Computed values

Compound & Symmetry & Theory & Result \\
\hline
monoclinic CeTe$_2$I$_2$ & C2/m & r2SCAN+rVV10 & cell volume per atom 40.2 Å³ per atom \\
monoclinic Ag$_2$CdGeTeS$_3$ & Cm & DFT (r2SCAN) & r2SCAN high-frequency relative permittivity 7.61 \\
(001)-oriented tetragonal Ac$_2$SnTe surface & I4$_1$/amd & r2SCAN+rVV10 & γ$_{surf}$ 0.64 J/m2 \\
cubic EuPd$_3$B & Pm$\bar{3}$m & r2SCAN+rVV10 & maximum local magnetic moment 6.70 Bohr magnetons; net magnetization 0.00 T; magnitude of the spin polarization at the Fermi level 0.00 %; E(lowest non-FM order) − E(FM) -13 meV per magnetic atom \\